Within r²SCAN+rVV10, CsMoO3(110) (space group P21/m, monoclinic) (t_film = 8.0 Å) is found to have an ionization potential (IP) of 3.67 eV.
Within PBEsol, a film with its surfaces parallel to the (100) planes of CsHSe (approximately 10 Å thick, indexed in the ordered unit cell, with Tl on the outermost Cs sites) is found to have an ionization potential (IP) of 4.83 eV.
Within PBEsol, Sc4OsCl4(110) (space group C2/c, monoclinic) (t_film = 15.9 Å) is found to have an ionization potential (IP) of 3.45 eV.
Within HSE06, HgZn3S4(11-20) (space group P3m1, trigonal) (t_film = 3.9 Å) is found to have an ionization potential (IP) of 6.68 eV.